DFT results

## OsO2BrCl in Fmm2, orthorhombic
r²SCAN+D3(BJ) results
remark: doubtful: the average over energy may be far from the value at the Fermi level itself, and can even change the other way
density of states within about 0.4 eV of the Fermi level: 0.657 states/eV per atom

## Mo2Re2S5Te3 in Pm
r²SCAN+D3(BJ) results
density of states within about 0.4 eV of the Fermi level: 0.398 states/eV per atom

## Zr10CrSb4As in C2, monoclinic, neutral Sb_i defect, calculated in a cell of 32 atoms
DFT-PBEsol results
density of states within about 0.4 eV of the Fermi level: 0.746 states/eV per atom

## V7Sn in I4/mmm, tetragonal
SCAN+rVV10 results
density of states within about 0.4 eV of the Fermi level: 1.110 states/eV per atom

## PtNiAl2 in I-4m2, tetragonal, neutral V_Pt defect, calculated in a cell of 36 atoms
DFT (r2SCAN) results
density of states within about 0.4 eV of the Fermi level: 0.265 states/eV per atom

## Zr3NbS8 in R-3m
GFN1-xTB (tight binding) results
density of states within about 0.4 eV of the Fermi level: 0.706 states/eV per atom

## NbSnS3Se in P3m1, trigonal, Bi_Sn defect (next to 6 S), sublattice concentration 1/6
r²SCAN+rVV10 results
density of states within about 0.4 eV of the Fermi level: 0.410 states/eV per atom

## NbW3Rh4Ni8 in I4/mmm, tetragonal
WC results
density of states within about 0.4 eV of the Fermi level: 1.001 states/eV per atom

## Ti4N2PSb in P-6m2
hybrid DFT (HSE06) results
density of states within about 0.4 eV of the Fermi level: 0.404 states/eV per atom

## BaPt4Si4 in I4/m, tetragonal, La_Ba defect, sublattice concentration 1/4
DFT (r2SCAN) results
density of states within about 0.4 eV of the Fermi level: 0.295 states/eV per atom

## Ti2V11 in R-3m, rhombohedral, neutral v_V defect (16-fold site), calculated in a cell of 52 atoms
DFT-PBEsol results
density of states within about 0.4 eV of the Fermi level: 1.343 states/eV per atom

## Sr2PdAg in P21/m, monoclinic, neutral O_i defect, calculated in a cell of 32 atoms
DFT (r2SCAN) results
density of states within about 0.4 eV of the Fermi level: 0.405 states/eV per atom

## Hf3Zr3O2 in P1, triclinic
DFT (r2SCAN) results
density of states within about 0.4 eV of the Fermi level: 0.456 states/eV per atom
energy of mixing from Zr3O and Hf3O in the R-3c structure: 3.139 meV/atom

## TiMoN2 in P63/mmc, hexagonal, neutral Ti_Mo defect, calculated in a cell of 32 atoms
DFT (LDA) results
density of states within about 0.4 eV of the Fermi level: 0.433 states/eV per atom

## TiPt4Ni3Si8 in Pm, monoclinic, Co_Pt defect (site 2 of 4), sublattice concentration 1/8
DFT-PBEsol results
density of states within about 0.4 eV of the Fermi level: 0.416 states/eV per atom

## MgRh2Si in Fm-3m, cubic, neutral V_Mg defect, calculated in a cell of 32 atoms
DFT (LDA) results
density of states within about 0.4 eV of the Fermi level: 0.256 states/eV per atom